Calculated properties

formula; space group; functional; volume per atom [Å3/atom]
B2BaO6Sn; P6_3/m, #176; r²SCAN; 12.9